With PBEsol on rescaled r²SCAN geometries, we obtain for the Si-N pair (Si on Ru's site and interstitial N) in Ru in P63/mmc (96-site supercell, 4.50 Å apart, sharing 1 host neighbour, N beside 6 Ru) (remark: not checked against measurements; the interaction reaches far, so further shells and periodic images may matter) a binding energy of the complex (positive if association is favoured) of 0.099 eV.